Compound; System; Method; Remark; Isotropic ¹⁷O hyperfine coupling a [MHz]; Axial ¹⁷O hyperfine coupling b (A∥ = a + 2b) [MHz]
monoclinic HfO2; Ti_Hf, charge -2, spin 1, about C1 symmetry, nucleus: O with 3 Hf at 2.09 to 2.18 Å and 1 Ti at 2.29 Å, 2.29 Å from the atom with the most spin; r²SCAN on HSE06 geometries; in a test radical the isotropic part was over 25% off the all-electron value; 0.10; 0.51